Y-Zn compound Y<sub>2</sub>Zn<sub>17</sub> in R-3m
functional: r2SCAN
density: 7.30 g/cm³
cohesive energy: 2.03 eV/atom
states at Fermi level: 0.208 per eV per atom

chalcopyrite copper aluminium disulphide in I-42d
functional: strained cells' levels (r2SCAN, without spin-orbit coupling)
electrons' deformation potential: 3.6 eV

strontium gallium phosphide (Sr<sub>3</sub>Ga<sub>2</sub>P<sub>4</sub>) in Pnnm
functional: TASK
calculated excess of the least direct gap over the band gap in TASK: 0.00 eV

chalcopyrite cadmium germanium diarsenide
functional: r2SCAN+rVV10
bulk modulus: 64 GPa
expt.: bulk modulus = 69.7 GPa

RbPO2F2 in Pnma, (001) surface
functional: r2SCAN
surface energy: 0.13 J/m²

Sr3Sc4O9 in R3
functional: r2SCAN0
calculated least direct gap: 6.15 eV
density: 4.50 g/cm³
energy above competing phases: 46 meV/atom

Y2FeCrO6 in P21/c
functional: r2SCAN
largest atomic moment: 3.86 μB
magnetisation: 0.21 T
lead of parallel spins over the best other order: -77 meV per magnetic atom

ZnTiN<sub>2</sub> (zinc titanium nitride) in Pna2<sub>1</sub>
functional: r2SCAN with independent particles and HSE06's gap
Abbe number: 16.5
spread of the onset of absorption between polarisations: 0.04 eV
electronic permittivity by independent particles: 6.55
limiting solar efficiency of a film 500 nm thick: 0.0 %
absorption coefficient at 589 nm: 0.00 per μm

CaSc2Te4 in P2/m, temperature: 300
functional: Boltzmann equation in the hybrid HSE06
mean lattice thermal conductivity at 300 K by the Boltzmann equation in HSE06: 3.70 W/(m K)
lattice thermal conductivity in its worst direction at 300 K by the Boltzmann equation in HSE06: 2.09 W/(m K)
ratio of the best direction's lattice thermal conductivity to the worst's at 300 K by the Boltzmann equation in HSE06: 2.30
mean width of the phonons, as a share of their frequency, at 300 K by the Boltzmann equation in HSE06: 1.92 %
share of the lattice thermal conductivity that is tunnelling between modes at 300 K by the Boltzmann equation in HSE06: 3.48 %

Ga3SiCN3 in P3m1
functional: HSE06+D3
volume: 10.8 Å³ per atom

NH<sub>4</sub>Cu(HSeO<sub>3</sub>)<sub>2</sub>Cl in P2<sub>1</sub>2<sub>1</sub>2<sub>1</sub>
functional: r2SCAN+U
magnetic moment: 0.00 μB per atom

strontium lanthanum telluride (SrLaTe<sub>2</sub>) in P-3m1
functional: r2SCAN+rVV10
volume: 35.2 Å³ per atom

yttrium copper telluride (YCuTe<sub>2</sub>) in P3m1, temperature: 600, bands: hse06, carriers: electrons, doping: 19
functional: derived from AMSET without the carriers' screening of phonons (r2SCAN's bands fitted to HSE06's, with spin-orbit coupling), and from the phonons' Boltzmann equation (r2SCAN+rVV10)
peak figure of merit with electrons at 600 K for the lattice scaled from 300 K: 0.763

mercury indium telluride (HgIn<sub>2</sub>Te<sub>2</sub>) in R-3m
functional: HSE06
complexity factor of the electrons in HSE06: 5
electron mass in HSE06, in the lightest direction: 0.46 mₑ
electron mass in HSE06, in the heaviest direction: 0.55 mₑ
least vertical distance from the electrons' band to the next, near its edge, in HSE06: 0.67 eV
assured complexity factor of the electrons in HSE06: 5

Cu<sub>2</sub>InBS<sub>4</sub> in I-42m
functional: HSE06
calculated least direct gap: 1.40 eV
calculated band gap with spin-orbit coupling: 1.40 eV

paolovite (Pd<sub>2</sub>Sn)
functional: r2SCAN
bulk modulus: 144 GPa